K2Na2SeTe [P4mm] by WC -> computed Eg^dir 1.864 eV
Ba2AuIn3 [Cm] by DFT (PBEsol) -> room-temperature resistivity 118.1 μΩ·cm